We ran transition-state theory on rev-vdW-DF2//r2SCAN+rVV10 on the etch step CH2F2(g) → CH2F (on 1 O and 1 Y) + F (on 3 Y) (CH2F2 breaking its C-F bond) on bare (111)-oriented bixbyite Y₂O₃ surface (1.94 nm² cell) (remark: not checked against measurements) and found that its log₁₀[r(1 Torr, 250 °C)/s⁻¹] for reaction from the gas phase (r per free site) is -4.0, its log₁₀[r(1 Torr, 600 °C)/s⁻¹] for reaction from the gas phase (r per free site) is -1.2, its log10 of the elementary-step rate constant in s⁻¹ from the adsorbed state at T = 25 °C is -9.5, its log10 of the elementary-step rate constant in s⁻¹ from the adsorbed state at T = 250 °C is 0.2 and its log10 of the elementary-step rate constant in s⁻¹ from the adsorbed state at T = 600 °C is 5.5. When the etch step (*N)2(*NH)SiF + HF(g) → (*N)(*NH)SiF2 + *NH (HF breaking the Si-N back bond (to *N), with a neighbouring group of the surface as the proton's relay) on amorphous Si₃N₄ slab bearing 4.3 NH₂ and 4.3 NH per square nanometer of surface (at the Si that starts bonded to F at 1.61, N at 1.70, N at 1.78 and N at 1.82 Å, whose 1.82 Å bond breaks, 1.16 nm² cell) is calculated with transition-state theory on HSE06-D3(BJ)//r2SCAN+rVV10 (remark: r2SCAN+rVV10 missed its lab check on barriers; its edge-sharing tetrahedra may be unusually reactive; one patch of a glass that a learned potential made; one site of one small amorphous model; the surface is metastable, as it has a lower form), the log₁₀[r(1 Torr, 25 °C)/s⁻¹] for reaction from the gas phase (r per free site) is -5.1, the log₁₀[r(1 Torr, 250 °C)/s⁻¹] for reaction from the gas phase (r per free site) is -2.1, the log₁₀[r(1 Torr, 600 °C)/s⁻¹] for reaction from the gas phase (r per free site) is -0.6, the log10 of the barrier-crossing rate constant in s⁻¹, from an intermediate, at 25 °C is -2.9, the log10 of the barrier-crossing rate constant in s⁻¹, from an intermediate, at 250 °C is 4.0 and the log10 of the barrier-crossing rate constant in s⁻¹, from an intermediate, at 600 °C is 7.8. When the reaction GeH3CH3(g) → GeH2CH3* + H* (dissociative adsorption) at the two atoms of one dimer (bare Ge and bare Ge) on clean Ge(001)-2×1 (2.56 nm² cell) is calculated with transition-state theory on r2SCAN+rVV10 (remark: this method missed its lab check on barriers), the log10 of the gas-surface reaction rate in s⁻¹ per free site at a reactant gas pressure of 1 Torr and 300 °C is 0.8, the log10 of the gas-surface reaction rate in s⁻¹ per free site at a reactant gas pressure of 1 Torr and 400 °C is 0.9, the log10 of the gas-surface reaction rate in s⁻¹ per free site at a reactant gas pressure of 1 Torr and 500 °C is 1.1, the log10 k_ads→TS (k in s⁻¹) at 300 °C is 7.1, the log10 k_ads→TS (k in s⁻¹) at 400 °C is 7.9 and the log10 k_ads→TS (k in s⁻¹) at 500 °C is 8.5. When the reaction W(CO)6 → W(CO)5* + CO* (dissociative adsorption) on adsorbate-free Ag(111) (1.15 nm² cell) is calculated with transition-state theory on RPBE//r2SCAN+rVV10 (remark: r2SCAN+rVV10 missed its lab check on barriers), the log10 of the gas-surface reaction rate in s⁻¹ per free site at a reactant gas pressure of 1 Torr and 100 °C is -31.2, the log10 of the gas-surface reaction rate in s⁻¹ per free site at a reactant gas pressure of 1 Torr and 200 °C is -24.5, the log10 of the gas-surface reaction rate in s⁻¹ per free site at a reactant gas pressure of 1 Torr and 300 °C is -20.1 and the log10 of the gas-surface reaction rate in s⁻¹ per free site at a reactant gas pressure of 1 Torr and 400 °C is -17.0. When the reaction GeH3(g) + H* → GeH4(g) (abstraction by a radical) at a surface Si atom on Si(111)-H surface (1.15 nm² cell) is calculated with transition-state theory on HSE06-D3(BJ)//r2SCAN+rVV10 with a CCSD(T) cluster correction (remark: r2SCAN+rVV10 missed its lab check on barriers; a barrierless path may exist), the log10 of the gas-surface reaction rate in s⁻¹ per free site at a reactant gas pressure of 1 Torr and 400 °C is 4.0, the log10 of the gas-surface reaction rate in s⁻¹ per free site at a reactant gas pressure of 1 Torr and 600 °C is 4.0, the log10 of the gas-surface reaction rate in s⁻¹ per free site at a reactant gas pressure of 1 Torr and 800 °C is 4.1, the log10 of the gas-surface reaction rate in s⁻¹ per free site at a reactant gas pressure of 1 Torr and 1000 °C is 4.2, the log10 k_ads→TS (k in s⁻¹) at 400 °C is 12.0 and the log10 k_ads→TS (k in s⁻¹) at 600 °C is 12.2. When the etch step (*Si)2CH2 + H(g) → (*Si)CH3 + *Si• (H• breaking the C-Si back bond, from the C side; once the site has reacted with 1 H2) on (0001̄) face of 4H-SiC with one hydrogen atom bonded to every surface carbon atom (0.98 nm² cell) is calculated with transition-state theory on r2SCAN+rVV10 (remark: this method missed its lab check on barriers; a lower path may exist; for an etchant aimed at that atom, though a free one may go elsewhere; on the hexagonally stacked one of this polytype's two terraces; semilocal DFT tends to lower or remove radicals' barriers), the log₁₀[r(1 Torr, 25 °C)/s⁻¹] for reaction from the gas phase (r per free site) is 0.6, the log₁₀[r(1 Torr, 250 °C)/s⁻¹] for reaction from the gas phase (r per free site) is 2.5 and the log₁₀[r(1 Torr, 600 °C)/s⁻¹] for reaction from the gas phase (r per free site) is 3.6. We ran transition-state theory on HSE06-D3(BJ)//r2SCAN+rVV10 on the reaction N2H4(g) + CH3* → N2H3* + CH4(g) (exchange with a surface group; the molecule's H atom bonds to the surface group's C atom, and the rest of the molecule stays on the surface) at a surface In atom on otherwise hydrogen-covered InN(0001) surface (H on three top atoms in four, a neighbouring In bears H, 1.30 nm² cell) (remark: not checked against measurements) and found that its log10 of the gas-surface reaction rate in s⁻¹ per free site at a reactant gas pressure of 1 Torr and 550 °C is 2.6, its log10 of the gas-surface reaction rate in s⁻¹ per free site at a reactant gas pressure of 1 Torr and 700 °C is 2.4, its log10 k_ads→TS (k in s⁻¹) at 400 °C is 2.7, its log10 k_ads→TS (k in s⁻¹) at 550 °C is 4.4 and its log10 k_ads→TS (k in s⁻¹) at 700 °C is 5.7. When the reaction Zn(C2H5)2(g) + H* → ZnC2H5* + C2H6(g) (exchange with a surface group; the molecule's C atom bonds to the surface group's H atom, and the rest of the molecule stays on the surface) at a surface N atom on H-precovered GaN(0001̄) (H on three top atoms in four, 1.05 nm² cell) is calculated with transition-state theory on ωB97M-V//r2SCAN+rVV10 (remark: not checked against measurements), the log10 of the gas-surface reaction rate in s⁻¹ per free site at a reactant gas pressure of 1 Torr and 700 °C is 0.4, the log10 of the gas-surface reaction rate in s⁻¹ per free site at a reactant gas pressure of 1 Torr and 900 °C is 0.4, the log10 of the gas-surface reaction rate in s⁻¹ per free site at a reactant gas pressure of 1 Torr and 1100 °C is 0.5, the log10 k_ads→TS (k in s⁻¹) at 700 °C is 6.1, the log10 k_ads→TS (k in s⁻¹) at 900 °C is 7.2 and the log10 k_ads→TS (k in s⁻¹) at 1100 °C is 8.0. We ran transition-state theory on RPBE//r2SCAN+rVV10 on the reaction PH3(g) + CH3* → PH2* + CH4(g) (exchange with a surface group; the molecule's H atom bonds to the surface group's C atom, and the rest of the molecule stays on the surface) at a surface Ga atom on GaAs(111)A-2×2, otherwise clean (a neighbouring As bears H, 1.66 nm² cell) (remark: not checked against measurements) and found that its log10 of the gas-surface reaction rate in s⁻¹ per free site at a reactant gas pressure of 1 Torr and 400 °C is -6.2, its log10 of the gas-surface reaction rate in s⁻¹ per free site at a reactant gas pressure of 1 Torr and 550 °C is -4.7 and its log10 of the gas-surface reaction rate in s⁻¹ per free site at a reactant gas pressure of 1 Torr and 700 °C is -3.6. We ran transition-state theory on r2SCAN+rVV10 on the etch step CH2F2(g) → CH2F (on 1 Hf and 1 O) + F (on 2 Hf), with the surface's Hf-O parted (CH2F2 breaking its C-F bond) on pristine monoclinic HfO₂(001) (1.06 nm² cell) (remark: not checked against measurements; the surface is metastable, as it has a lower form) and found that its log10 of the rate of passing over the activation barrier in s⁻¹ per available site, gas reactant at 1 Torr, 250 °C is -0.7, its log10 of the rate of passing over the activation barrier in s⁻¹ per available site, gas reactant at 1 Torr, 600 °C is 0.4, its log10 k_ads→TS (s⁻¹) at 25 °C, adsorbed state as reactant is -4.1, its log10 k_ads→TS (s⁻¹) at 250 °C, adsorbed state as reactant is 2.9 and its log10 k_ads→TS (s⁻¹) at 600 °C, adsorbed state as reactant is 6.7. When the reaction O-Ti(C5Me5)(OMe)2* + O3 → O-Ti(OMe)2(C5Me5O3)* (oxidant's insertion; following O-H* + Ti(C5Me5)(OMe)3 → O-Ti(C5Me5)(OMe)2* + MeOH; the grafted Ti is bonded to one O of the surface) on α-cristobalite SiO₂(101) surface with a single-silanol density of 4.9 nm⁻² (1.63 nm² cell) is calculated with transition-state theory on HSE06-D3(BJ)//r2SCAN+rVV10 (remark: not checked against measurements; one determinant describes ozone poorly), the log10 of the gas-surface reaction rate in s⁻¹ per free site at a reactant gas pressure of 1 Torr and 100 °C is -2.7, the log10 of the gas-surface reaction rate in s⁻¹ per free site at a reactant gas pressure of 1 Torr and 200 °C is -1.8, the log10 of the gas-surface reaction rate in s⁻¹ per free site at a reactant gas pressure of 1 Torr and 300 °C is -1.2 and the log10 of the gas-surface reaction rate in s⁻¹ per free site at a reactant gas pressure of 1 Torr and 400 °C is -0.7. We ran transition-state theory on rev-vdW-DF2//r2SCAN+rVV10 on the reaction OH* + H2O2 → OOH* + H2O (surface group's replacement) on hydroxylated rutile SnO₂(110) with 4.7 on-top OH and 4.7 bridging OH per square nanometre (1.29 nm² cell) (remark: not checked against measurements; a lower path may exist; sensitive to the slab's thickness) and found that its log10 of the gas-surface reaction rate in s⁻¹ per free site at a reactant gas pressure of 1 Torr and 100 °C is -4.6, its log10 of the gas-surface reaction rate in s⁻¹ per free site at a reactant gas pressure of 1 Torr and 200 °C is -3.4, its log10 of the gas-surface reaction rate in s⁻¹ per free site at a reactant gas pressure of 1 Torr and 300 °C is -2.6, its log10 of the gas-surface reaction rate in s⁻¹ per free site at a reactant gas pressure of 1 Torr and 400 °C is -2.1, its log10 k_ads→TS (k in s⁻¹) at 100 °C is -0.6 and its log10 k_ads→TS (k in s⁻¹) at 200 °C is 2.1. We ran transition-state theory on r2SCAN+rVV10 on the etch step (*Si)Si(OH)3 + H2O(g) → *SiH + Si(OH)4(g) (H2O breaking the last Si-Si back bond; once the site has reacted with 2 H2O) on Si0.5Ge0.5(100)-(2×1), with one H on each dimer atom (at the Si that starts bonded to O at 1.63, O at 1.64, O at 1.64 and Si at 2.35 Å, whose 2.35 Å bond breaks, 1.22 nm² cell) (remark: this method missed its lab check on barriers; one random arrangement of the alloy) and found that its log₁₀[r(1 Torr, 25 °C)/s⁻¹] for reaction from the gas phase (r per free site) is -13.9, its log₁₀[r(1 Torr, 250 °C)/s⁻¹] for reaction from the gas phase (r per free site) is -7.1, its log₁₀[r(1 Torr, 600 °C)/s⁻¹] for reaction from the gas phase (r per free site) is -3.4, its log10 of the elementary-step rate constant in s⁻¹ from the adsorbed state at T = 25 °C is -10.0, its log10 of the elementary-step rate constant in s⁻¹ from the adsorbed state at T = 250 °C is -0.7 and its log10 of the elementary-step rate constant in s⁻¹ from the adsorbed state at T = 600 °C is 4.3. When the reaction PH3(g) → PH2* + H* (dissociative adsorption; PH2 goes to the Al atom and H to the As atom) at two bonded surface atoms (bare Al and bare As) on clean GaAs (110) (1.35 nm² cell) is calculated with transition-state theory on r2SCAN+rVV10 (remark: this method missed its lab check on barriers), the log10 of the gas-surface reaction rate in s⁻¹ per free site at a reactant gas pressure of 1 Torr and 400 °C is -0.3, the log10 of the gas-surface reaction rate in s⁻¹ per free site at a reactant gas pressure of 1 Torr and 550 °C is 0.3, the log10 of the gas-surface reaction rate in s⁻¹ per free site at a reactant gas pressure of 1 Torr and 700 °C is 0.7, the log10 k_ads→TS (k in s⁻¹) at 400 °C is 3.0, the log10 k_ads→TS (k in s⁻¹) at 550 °C is 4.8 and the log10 k_ads→TS (k in s⁻¹) at 700 °C is 6.0. We ran transition-state theory on HSE06-D3(BJ)//r2SCAN+rVV10 on the ligand transfer F* + HCOOH → HCOO* + HF, which hands HCOO to a top La atom (originally bonded to 9 F) on LaF₃(0001) (1.33 nm² cell) (remark: r2SCAN+rVV10 missed its lab check on barriers; a lower path may exist; the products lie above the transition state; the saddle may be that of another motion) and found that its log10 of the rate of passing over the activation barrier in s⁻¹ per available site, gas reactant at 1 Torr, 250 °C is 4.7, its log10 of the rate of passing over the activation barrier in s⁻¹ per available site, gas reactant at 1 Torr, 350 °C is 4.1, its log10 k_ads→TS (s⁻¹) at 150 °C, adsorbed state as reactant is 6.6, its log10 k_ads→TS (s⁻¹) at 250 °C, adsorbed state as reactant is 7.6 and its log10 k_ads→TS (s⁻¹) at 350 °C, adsorbed state as reactant is 8.3. When the etch step (*N)(*O)2Si(NH2) + H2O(g) → (*O)2Si(NH2)(OH) + *NH (H2O breaking the Si-N back bond) on amorphous Si₂N₂O with surface concentrations [NH₂] = 1.7 nm⁻², [OH] = 3.4 nm⁻² and [NH] = 3.4 nm⁻² (at the Si that starts bonded to O at 1.63, O at 1.64, N at 1.71 and N at 1.72 Å, whose 1.72 Å bond breaks, 1.18 nm² cell) is calculated with transition-state theory on HSE06-D3(BJ)//r2SCAN+rVV10 (remark: r2SCAN+rVV10 missed its lab check on barriers; a higher saddle may lie on the way; its edge-sharing tetrahedra may be unusually reactive; one patch of a glass that a learned potential made; one site of one small amorphous model; the surface is metastable, as it has a lower form), the log₁₀[r(1 Torr, 250 °C)/s⁻¹] for reaction from the gas phase (r per free site) is -6.2, the log₁₀[r(1 Torr, 600 °C)/s⁻¹] for reaction from the gas phase (r per free site) is -3.0, the log10 of the elementary-step rate constant in s⁻¹ from the adsorbed state at T = 25 °C is -14.6, the log10 of the elementary-step rate constant in s⁻¹ from the adsorbed state at T = 250 °C is -3.0 and the log10 of the elementary-step rate constant in s⁻¹ from the adsorbed state at T = 600 °C is 3.2.